Calculated properties

Ga2InN3(110) (Cmc21), slab thickness = 9.9 Å by PBEsol+D3(BJ) → ionization potential (IP) 5.51 eV
SiC (P3m1), substitutional P on the C site (site 2 of 5), 1/20 substitution by DFT (PBEsol) → a-axis length 3.109 angstrom, unit-cell edge length c 12.72 angstrom, mean distance between the dopant and its 4 nearest neighbours 2.158 angstrom, lattice volume change on a per-atom basis 2.873 %
Pt5Ba (P6/mmm), substitutional Ag on the Pt site (6-fold site), 10% Ag doping by DFT (PBE) (remark: doubtful: the average over energy may be far from the value at the Fermi level itself, and can even change the other way) → density of states N(E) averaged over approximately E_F ± 0.4 eV 0.705 states/eV per atom
Si4CGe3 (Amm2), neutral H interstitial, 32-atom cell, from the pure elements by DFT (PBEsol) → ΔE_f -1.32 eV
Cu3Au-type Pt3V(111), slab thickness = 6.8 Å by r2SCAN meta-GGA (remark: doubtful) → E_vac − E_F 5.07 eV
Si6GeC5 (P31m), substitutional Bi on the Si site (site 2 of 3), 5.56% Bi doping by r2SCAN meta-GGA → total magnetization of the cell 0.925 μ_B, maximum atom-resolved spin moment 0.147 μ_B
Al3PAsSb(010) (Cm), slab thickness = 4.1 Å by HSE06@PBE → calculated E_gap 2.54 eV
SnSSe (Cm) by PBE+D3(BJ) → volume per atom 24.0 A^3/atom
purple plague (AuAl2) by DFT (PBEsol) → a-axis length 6.002 angstrom, mass density 7.710 g cm⁻³, mean nearest-neighbor separation 2.599 angstrom, shortest interatomic contact 2.599 angstrom; vs observed: a = 5.99 Å (C1 (fluorite or antifluorite type)), density 7.5 g/cm³ (C1)
zinc blende BeSe (F-43m), neutral Se vacancy, in the selenium-rich limit, using a cell of 54 atoms by DFT (PBEsol) → ΔE_f 4.80 eV
MnCoLuSi2(100) (I-4m2), slab thickness = 7.7 Å by DFT (PBE) → mean nearest-neighbor separation 2.407 angstrom, geometric slab thickness excluding atomic radii 6.132 angstrom, shortest interatomic contact 2.240 angstrom
GaScMgO4 (R3m), neutral Sc on the Mg site, 28 atoms per supercell by r2SCAN meta-GGA → mean radial shift ⟨Δr⟩ of the defect's first neighbours (negative if inward) 0.009 angstrom, displacement d_max of the most displaced host atom 0.075 angstrom